Calculated properties

Task: estimate the RPBE result for Cu diffusion along the coincidence interface of Ru(0001) with bcc Ta(110) (heterointerface cell of 6:5 surface cells at 19.5°, Ta lattice strained to fit by 0.2% and -1.8%) (remark: the same calculation in r2SCAN missed its lab check; an idealized interface; metastable, as the host can rebuild around the defect).
Answer: migration energy of the substitutional copper–ruthenium vacancy complex along [2-1-10] 1.63 eV, migration energy of the substitutional copper–ruthenium vacancy complex along [01-10] 1.63 eV and Cu interstitial/interstitialcy migration energy, [2-1-10] direction 1.11 eV